{"compound": "TaAsO4", "space_group": "P-1", "method": "HSE06", "calculated VBM–CBM gap [eV]": 3.94}